Crystal	Space group	System	Theory	Remark	Result
Mo(110) (clean)	-	band of the rock of CH2 bonded to C and three Mo (one mode per cell) at the reacting site after the step Et* → CH2=CH2* + H* (earlier: Et is adsorbed alone), computational cell 1.1 nm² in area	PBEsol	not checked against measurements; the product may have lower forms	IR intensity per cell with the field normal to the surface 0.2 km/mol
an O vacancy holding two H in amorphous InGaZnO4 of low density (4.75 g/cm³)	-	-	HSE06	a learned potential made the glass; not checked against measurements	spread (1σ) over sites in the smallest single-hop diffusion barrier of H among the cations, charge state 0 0.25 eV
sodium interstitial near the heterointerface of an amorphous HfO₂ film on amorphous In₃GaZn₂O₈	-	0.5 Å into the amorphous In3GaZn2O8 from interface 2, bonded to 5 O + 1 Zn at charge +1	HISS	one site in one model; shallow levels aren't counted; includes a wider rearrangement of the stack	stable charge q between the valence and conduction band edges of a-In₃GaZn₂O₈ 1 e
diamond cubic Si	-	Te(Si)–Au(Si) pair, charge 0, spin 1/2, about Cs symmetry, nucleus: Si with 3 Si at 2.32 to 2.36 Å and 1 Au at 2.37 Å, 2.37 Å from the atom with the most spin, mean of 2 alike	DD-PBE0 on HSE06 geometries	the isotropic part lacks core polarization	isotropic part of the ²⁹Si hyperfine tensor -83.0 MHz; axial component b of the ²⁹Si hyperfine tensor (A∥ = a + 2b) -20.3 MHz
wet chemical oxidation of the Si-Si bond in silicon (cluster model Si(SiH₃)F₂-SiH₃) by aqueous HO₂⁻	-	1 further explicit water, etchant at 1 mol/L, multistep oxidation	ωB97M-V/C-PCM//B3LYP-D4	this method missed its lab check; the change with temperature is unreliable; with so few waters the barrier may be far off	log10 of the pseudo-first-order Eyring rate constant per bond in s⁻¹ at 80 °C and 1 mol/L etchant 8.7
hydroxylated α-cristobalite SiO₂(101) with 4.9 single silanols per nm²	-	reaction O-BMe2* + O3 → O-BMe(OOOMe)* (oxidant's insertion; following O-H* + BMe3 → O-BMe2* + CH4; the grafted B is bonded to one O of the surface), slab model with a 1.63 nm² lateral cell	transition-state theory on RPBE//r2SCAN+rVV10	not checked against measurements; a barrierless path may exist; a lower path may exist; one determinant describes ozone poorly; other bonds change too	common logarithm of the barrier-crossing frequency per free site, in s⁻¹, from the gas at 1 Torr and 100 °C -3.4; common logarithm of the barrier-crossing frequency per free site, in s⁻¹, from the gas at 1 Torr and 200 °C -2.3; common logarithm of the barrier-crossing frequency per free site, in s⁻¹, from the gas at 1 Torr and 300 °C -1.6; common logarithm of the barrier-crossing frequency per free site, in s⁻¹, from the gas at 1 Torr and 400 °C -1.0
GaN (wurtzite), Mg content 16.7% and Sn content 16.7% of cation sites	-	cell and ions relaxed to zero stress, single Ga₃₂Mg₈Sn₈N₄₈ SQS cell	PBEsol	not checked against measurements	ε_11^S (static, ⊥ c) 11.06; static relative permittivity ε_r along c at constant strain 12.37
added La atom in a-Y₂O₃	-	charge state q = +3, lowest-energy site per supercell, averaged over supercells	r2SCAN	this method missed its lab check; a learned potential made the glass	d_min(La–X), X = any neighbouring atom 2.27 Å
(0001) face of beta-Si₃N₄ carrying 6.0 NH₂ and 6.0 NH groups per square nanometer	-	etch step (*N)SiF3 + H(g) → *N• + SiHF3(g) (H• breaking the last Si-N back bond, from the Si side; once the site has reacted with 2 HF), simulation box with 1.50 nm² in-plane area	r2SCAN+rVV10	the saddle covers only a later part of the step	vibrational zero-point correction to ΔE‡ with respect to the pre-reaction adsorption complex 0.12 eV; change in zero-point energy from the separated reactants to the transition state 0.17 eV
gas-phase dissociative electron attachment e⁻ + Ti(NHMe)(NMe2)3 → Ti(NMe2)3 + NHMe⁻	-	-	PBE0-D3(BJ)//ωB97X-D3(BJ)	not checked against measurements	thermodynamic threshold (T = 0 K) 3.18 eV
antipolar o-HfO₂ (Pbca) with 6.25% Ba cation substitution compensated by 3.12% vacancies on the O sublattice	-	in-plane cell vectors of the polar phase's (111) plane scaled by +2% biaxial strain, own orientation of lowest energy, one special quasi-random Hf₃₀Ba₂O₆₂ cell	r2SCAN+rVV10	-	V per cation 34.44 Å³; average biaxial film stress σ_f (compressive negative) 6.9 GPa
the gas-phase abstraction Sc(Me-amd)Cp2 + OH → Sc(CH3NC(CH3)NCH2)Cp2 + H2O	-	Me-amd: N,N'-dimethylacetamidinate	collision theory for hard spheres 5 Å across	not checked against measurements; no saddle was found, and the real rate may be far lower	log10 k_∞ at 100 °C (upper limit, k_∞ in cm³ molecule⁻¹ s⁻¹) -9.3; log10 k_∞ at 200 °C (upper limit, k_∞ in cm³ molecule⁻¹ s⁻¹) -9.2; log10 k_∞ at 300 °C (upper limit, k_∞ in cm³ molecule⁻¹ s⁻¹) -9.2; log10 k_∞ at 400 °C (upper limit, k_∞ in cm³ molecule⁻¹ s⁻¹) -9.1
amorphous gallium-zinc oxide (1:5 Ga:Zn)	-	Ga atom (bonded to 4 O and 1 H; to 4 O without the defect; 1.84 Å from the defect) at an O vacancy holding one H (charge -1; as H on metal; the missing O was bonded to 1 Ga and 3 Zn; nearest metals Ga at 1.6 Å, Zn at 1.8 Å, Zn at 2.1 Å, Zn at 2.7 Å and Ga at 3.2 Å)	LAK on r2SCAN geometries	such values missed their lab check; a learned potential made the glass; metals trap two of the electrons, and in HSE06 such forms are almost never as stable as charge +1	NQCC C_Q for Ga-71 -6.1 MHz
cubic In₂O₃	-	N(O)–Mg(In) pair, charge +1, spin 1/2, on the In site with 6 O at a mean 2.19 Å, about C1 symmetry, nucleus: N with 1 O at 1.37 Å, 2 In at 2.27 to 2.29 Å and 1 Mg at 2.34 Å, part of the defect and with the most spin	HSE06	-	a_iso(¹⁴N) 29.3 MHz; ¹⁴N dipolar HFCC A_dip (A∥ = A_iso + 2A_dip) 34.8 MHz; ¹⁴N NQCC -5.72 MHz; asymmetry parameter η 0.60; atomic spin population (Voronoi partitioning) 0.680 electrons; l = 0 projected spin population in the atom's PAW sphere 0.019 electrons
HfZrO₄	Pc	Sc(Hf)–La(Hf) pair, polar orthorhombic phase, Hf and Zr in alternate (001) planes, charge -1, spin 1/2, about C1 symmetry, nucleus: O with 2 Hf at 2.05 to 2.15 Å and 1 Zr at 2.15 Å, 4.55 Å from the atom with the most spin	HSE06	this charge is never the stable one	PAW-sphere p spin population of the atom 0.021 electrons
gas-phase addition of N₂H₄ to RuOF₄ to form Ru(NH₂NH)(OH)F₄	-	-	ωB97X-D3(BJ)	-	ΔS‡(298 K, 1 bar) from separated reactants on the triplet surface -132.5 J/(mol K); ZPE(TS) − ZPE(separated reactants) for the triplet channel -4.0 kJ/mol
wurtzite GaN	P63mc	B on Ga's site next to In on Ga's site, charge +1, spin 1/2, about C1 symmetry, nucleus: In with 4 N at 2.09 to 2.16 Å, part of the defect, 3.83 Å from the atom with the most spin	r2SCAN on HSE06 geometries	-	indium-115 quadrupole coupling constant eQV_zz/h 85.2 MHz; atomic spin population (Voronoi partitioning) 0.000 electrons
bare Al(111)	-	O atom (bonded to 3 Al of the surface) of reacted N2O (split into N2 (with no bond to the surface) and O (on Al)), coverage 0.91 per nm²	r2SCAN ΔSCF on r2SCAN+rVV10 geometries	its lab check passed, but had no case like this; other products may be lower	O 1s BE (vs. E_F, one-point calibration to experiment) 530.91 eV
C₂H₄* → CH₂CH* + H* on Si/Ti-terminated Ti₅Si₃(0001)	-	-	harmonic transition-state theory on rev-vdW-DF2	this method missed its lab check on barriers; the program warned about an electronic state	decadic logarithm of the forward rate coefficient in s⁻¹ at 200 °C 6.7; decadic logarithm of the forward rate coefficient in s⁻¹ at 300 °C 7.8; decadic logarithm of the forward rate coefficient in s⁻¹ at 400 °C 8.6; log₁₀(k_−1/s⁻¹), reverse step, per site with θ = 1 for each reacting adsorbate, T = 300 °C -2.7; log10 of the reactive uptake coefficient per gas-surface collision at T = 300 °C 0.0
SnF₄(001)	-	ligand transfer F* + Hhfac → hfac* + HF, which hands hfac to a top Sn atom (originally bonded to 6 F), periodic surface cell, 1.65 nm² in area	r2SCAN+rVV10	-	change in zero-point energy from the adsorbed state to the transition state -0.08 eV; zero-point vibrational energy correction to the TS energy, with separated reactants as the zero of energy -0.05 eV; zero-point correction to the adsorption energy before reaction 0.03 eV; zero-point vibrational energy correction to the overall reaction energy, separated reactants to separated products -0.09 eV
cubic Y2O3	Ia-3	Fe on Y's site, in its lowest form at each charge	r2SCAN	not checked against measurements	ΔV_rel (q = -1, E_F = E_V) -5.2 Å³; ΔV_rel (q = -1, E_F = E_C) -9.6 Å³
zinc-blende GaSb	F-43m	interstitial H, charge -1, no free-carrier scattering, 1e20 defects/cm³	PBEsol (partly with r2SCAN force constants) + T-matrix and Boltzmann transport	the same calculation in r2SCAN missed its lab check on dopants that give free carriers; the defect's scattering is probably a little low; from a small supercell, whose images affect the defect strongly; the host's gap nearly or wholly closes in this functional	avg. phonon-defect relaxation rate 1/τ_def (f = 0.5 THz) 0.13 ns⁻¹; avg. phonon-defect relaxation rate 1/τ_def (f = 1 THz) 5.5 ns⁻¹; avg. phonon-defect relaxation rate 1/τ_def (f = 1.5 THz) 55 ns⁻¹; avg. phonon-defect relaxation rate 1/τ_def (f = 2 THz) 46 ns⁻¹; avg. phonon-defect relaxation rate 1/τ_def (f = 3 THz) 25 ns⁻¹
reaction Hf(CH3)Cp2* → HfCp2* + CH3* on Si-terminated HfSi(210) (axes b < c < a)	-	-	RPBE//rev-vdW-DF2	the top lies below the separated reactants or products	activation energy (E_a) relative to the adsorbed reactant state 0.56 eV
amorphous gallium-zinc oxide (2:1 Ga:Zn)	-	O atom (bonded to 1 Ga and 2 Zn; 3.44 Å from the defect) at an O vacancy (charge 0; the missing O was bonded to 2 Ga and 1 Zn; nearest metals Ga at 1.6 Å, Zn at 1.8 Å, Ga at 2.3 Å, Ga at 2.5 Å and Zn at 3.4 Å)	LAK on r2SCAN geometries	such values missed their lab check; a learned potential made the glass	¹⁷O quadrupolar coupling constant C_Q 4.29 MHz
amorphous indium-zinc oxide (5:1 In:Zn)	-	O atom (bonded to 3 In and 1 Zn; 3.58 Å from the defect) at interstitial H (charge +1; as a hydroxyl; nearest metals Zn at 2.4 Å, In at 2.6 Å, In at 2.7 Å, In at 2.8 Å and Zn at 2.8 Å)	LAK on r2SCAN geometries	such values missed their lab check; a learned potential made the glass	¹⁷O quadrupolar coupling constant C_Q 0.90 MHz
Al2SbAs	P-4m2	S on As's site, an ordered alloy	DD-RSH-CAM	a further charge may be stable; this method missed its lab check	most positive stable charge state 1 e; lowest stable defect charge state 0.00 e
α-Al₂O₃	R3̄c	C(O), total magnetic moment 0 μB for q = +4 and 1 μB for q = +3	HISS	it has rearranged away from the named sites; the same atoms are lower as another defect; an unsure charge correction; this method missed its lab check	transition level (4+/3+) above E_v 2.05 eV; transition level (4+/3+) below E_c 7.39 eV
[Y(C₂H₃O₂)₂(H₂O)₅]⁺ in aqueous solution	-	tricapped trigonal prismatic, singlet, ligand bound by 4 carboxyl O; ligand, in any protonation state: acetate	ωB97M-V/SMD//B3LYP-D4 with no outer waters	-	HOMO level -10.599 eV; LUMO level (possibly a diffuse orbital) 0.466 eV; gas-to-solution transfer energy (continuum solvent model) -322.6 kJ/mol; total dipole moment (COM origin) 4.06 D
Ru(acac)3 adsorbed on Ru(0001) precovered with 3.1 C2H5 per nm²	-	1.59 nm² cell, acac: acetylacetonate	rev-vdW-DF2	-	net QTAIM charge on the adsorbate -1.11 e; work function change upon adsorption, ΔΦ -0.52 eV; ω_max of the adsorbate (harmonic) 3101 cm⁻¹
the gas-phase protolysis Al(CH3CH(CH3)O)(CH3)(NH2) + NH3 → Al(CH3CH(CH3)O)(NH2)2 + CH4	-	-	PBE0-D3(BJ)//ωB97X-D3(BJ)	the same calculation in ωB97M-V missed its lab check on activation energies	enthalpy of the singlet transition state relative to the separated reactants at 298 K 25.5 kJ/mol
HfS₂:Nb (space group P-3m1) with Nb substituting 4.17% of Hf, [Nb_Hf] = 6.2×10²⁰ cm⁻³	-	bulk layered crystal, periodic array of neutral dopants, at the undoped r2SCAN+rVV10 lattice, site symmetry 2/m, no spin-orbit coupling	LAK on r2SCAN+rVV10 geometries	not checked against measurements; another form is close in energy, and other methods may prefer it	computed second-lowest majority-spin in-gap impurity band, mean energy above the VBM 1.39 eV; computed bottom of the second-lowest majority-spin impurity band in the gap above the valence band edge 1.31 eV; computed second-lowest majority-spin in-gap impurity band, top above E_VBM 1.43 eV; occupation of the second-lowest majority-spin in-gap impurity band 0.0 %; Nb weight of the second-lowest majority-spin in-gap impurity band 56 %; contribution of the neighbors of Nb to the second-lowest majority-spin impurity band in the gap 14 %
HfSiO₄	I4₁/amd	Ge(Hf), charge +1, spin 1/2, about C1 symmetry, nucleus: Ge with 6 O at 1.89 to 2.01 Å, part of the defect, 2.91 Å from the atom with the most spin	r2SCAN on HSE06 geometries	the isotropic part lacks core polarization	⁷³Ge isotropic HF parameter a -0.49 MHz; anisotropic ⁷³Ge hyperfine coupling constant b (A∥ = a + 2b) 0.04 MHz